First-principles data

* Sr4CaO5 in I4/m, No. 87: DFT-r2SCAN r2SCAN-BTE κ_l ∥ a at 300 K 6.40 W/(m·K), b-axis lattice thermal conductivity at 300 K from the Boltzmann transport equation with r2SCAN 6.40 W/(m·K), r2SCAN BTE lattice thermal conductivity along c at 300 K 6.60 W/(m·K), phonon mean free path at 50% cumulative lattice thermal conductivity at 300 K (BTE, r2SCAN) 76.8 nm, Tr(κ_L)/3 of the isotopically pure material at 300 K (BTE, r2SCAN functional) 6.48 W/(m·K), r2SCAN BTE 4ph share of heat-carrying phonon scattering at T = 300 K 8.9 %
* AsTeSe in C2/m: HSE06+D3 calculated band gap 0.25 eV
* GaTiF6 in P-1: r2SCAN+U modulus of elasticity in shear 33 GPa, elastic modulus 72 GPa
* Dy3GaO6 in Cmc21, No. 36: Boltzmann equation in r2SCAN off-diagonal fraction κ_OD/κ_L at 300 K (BTE, r2SCAN) 5.71 %, max/min LTC anisotropy at 300 K (DFT-r2SCAN + BTE) 1.49, lattice thermal conductivity along the least conductive direction at 300 K (BTE, r2SCAN) 4.91 W/(m·K), mean relative spectral width of the phonon modes at 300 K from Boltzmann transport theory at the r²SCAN level 1.83 %, r²SCAN-calculated mean κ_ph at 300 K 6 W/(m·K)